Simulation summary

atomic B adsorbed on Ru(0001) precovered with 23.6 B per nm², 1.02 nm² cell / optB88-vdW//rev-vdW-DF2 (remark: the same calculation in rev-vdW-DF2 missed its lab check on clean surfaces; the surface itself rearranges; the layer has a lower arrangement that the search missed; the search may have missed a lower arrangement of the layer) / energy of formation from BH3(g) and H2(g): -0.68 eV / ΔE_ads relative to the clean surface (positive = weaker adsorption): 0.37 eV
NH2-terminated α-cristobalite SiO2(101) at 4.9 NH2 nm⁻², etch step (*O)3SiF + HF(g) + H2O(g) → (*O)2SiF2 + *OH + H2O(g) (HF breaking the Si-O back bond, with H2O as the proton's relay), simulation cell of 1.63 nm² / transition-state theory on HSE06-D3(BJ)//r2SCAN+rVV10 with a CCSD(T) cluster correction (remark: r2SCAN+rVV10 missed its lab check on barriers; a proton is already shared or passed in the adsorbed state; other bonds change too; the surface is metastable, as it has a lower form) / common logarithm of the rate coefficient in s⁻¹ for crossing the barrier from the adsorbed state at 25 °C: -11.2 / common logarithm of the rate coefficient in s⁻¹ for crossing the barrier from the adsorbed state at 250 °C: -1.1 / common logarithm of the rate coefficient in s⁻¹ for crossing the barrier from the adsorbed state at 600 °C: 4.3
OH⁻-mediated Si–O bond scission in the SiO2 model cluster Si(OSiH3)(OH)2-OSiH3 in water, 6 added explicit waters, c(etchant) = 1 mol/L, along the associative path / ωB97M-V/SMD//B3LYP-D4 (remark: this method missed its lab check) / complexation free energy at 25 °C (reactant complex minus separated reactants): -25.3 kJ mol⁻¹ / relative Gibbs energy of TS1 (Si-O bond forming and H transfer, 25 °C, separated reactants taken as zero): 40.5 kJ mol⁻¹ / Gibbs free energy change for forming the intermediate adduct from the separated reactants at 25 °C: -0.2 kJ mol⁻¹ / ΔG‡(TS2) with respect to the separated reactants for Si–O bond scission at 25 °C: 24.8 kJ mol⁻¹ / ΔG_PC relative to isolated reactants (T = 25 °C): -15.7 kJ mol⁻¹
amorphous In-Ga-Zn oxide (In:Ga:Zn = 1:2:1), O atom (bonded to 2 In, 1 Ga and 1 Zn; 3.87 Å from the defect) at interstitial H (charge -1; as H on metal; nearest metals Ga at 1.6 Å, Zn at 2.1 Å, In at 2.8 Å, Zn at 3.0 Å and Zn at 3.2 Å) / HSE06 on r2SCAN geometries (remark: such values missed their lab check; a learned potential made the glass; usually not the lowest form at this charge) / ¹⁷O C_Q: 0.84 MHz